Computed values

Q: What does DFT (PBEsol) give for the (1 0 1) surface plane of Ni4Rh5 [I4/mmm, no. 139] (13.2 Å film)?
A: The density of states N(E) averaged over approximately EF ± 0.2 eV is 1.819 states/eV per atom, the electron spin polarization in an energy window around EF is -3.94 % and the largest local spin magnetic moment μ_spin is 0.514 Bohr magnetons.

Q: What does DFT (PBEsol) give for the (0 1 0) surface plane of GaPt3Fe [C2/c, no. 15] (14.5 Å film)?
A: The density of states N(E) averaged over approximately EF ± 0.2 eV is 0.737 states/eV per atom, the electron spin polarization in an energy window around EF is -42.30 % and the largest local spin magnetic moment μ_spin is 3.116 Bohr magnetons.

Task: estimate the rev-vdW-DF2 result for Hf3S2SeTe3 [R3, no. 146].
Answer: density of states N(E) averaged over approximately EF ± 0.2 eV 0.169 states/eV per atom

Q: What does BLYP give for the (11-20) surface plane of NiPtCoSi3 [R3m, no. 160] (7.4 Å film) (remark: doubtful: the cells may differ in a second way, such as a distortion that only some of them made, so their differences needn't come from the stated change)?
A: The density of states N(E) averaged over approximately EF ± 0.2 eV is 0.533 states/eV per atom.